Computed values

α-cristobalite SiO2(101) with 4.9 single silanols per nm², band of the bend of OH bonded to Hf (one mode per cell) at the reacting site before the step Hf-O-H* + SiMe3(NMe2) → Hf-O-SiMe3* + HNMe2 (earlier: HfCl4 binds at O-H and loses Cl as HCl, then H2O replaces the grafted group's Cl with OH, releasing HCl (three times)), 1.6 nm² cell by PBEsol (remark: such values missed their lab check in r2SCAN+rVV10; less sure, as it couples to atoms that were held) => ω$_{harm}$ 748 1/cm